Calculated properties

At the r2SCAN+rVV10 level, monoclinic C₁₁H₁₈O₃S₂ in #5 shows an electron density-of-states effective mass of 13 m₀, a conduction-band effective DOS at 300 K of 1.2e+21 cm⁻³, an E_CB2 − E_CB1 of 0.14 eV, a m_h* of 16 m₀, a density of states effective mass of holes of 8.5 m₀ and a N_V (300 K) of 6.3e+20 cm⁻³.